Within r2SCAN+U, a neutral O vacancy in Li2BaMg6Ti6O20 in R-3 (O-rich) is found to have an energy of formation of 5.86 eV.
Within r²SCAN, BeN2Th in P21/c, monoclinic is found to have an enthalpy of formation of -1.48 eV/atom.